Simulation summary

Sc3SeS2 (P-3m1), spin-orbit: if heavy
functional: r2SCAN with the coupling to phonons
Sommerfeld constant from r2SCAN with any spin-orbit coupling correction included: 13.21 mJ/(mol K²)

Zr3C2Bi (P63/mmc)
functional: Eliashberg theory (on r2SCAN's linear response, with PBEsol's spin-orbit correction)
Sommerfeld constant from r2SCAN with any spin-orbit coupling correction included: 6.23 mJ/(mol K²)
anisotropic Eliashberg Tc (r2SCAN, with any spin-orbit correction): 0.7 K
EPC constant λ (r2SCAN, SOC-corrected where applicable): 0.42
isotropic Eliashberg Tc (r2SCAN, SOC-corrected where applicable): 0.4 K
intrinsic London penetration depth from r²SCAN, with any correction for spin-orbit coupling: 49 nm
clean-limit coherence length (r2SCAN, with any SOC correction): 1630 nm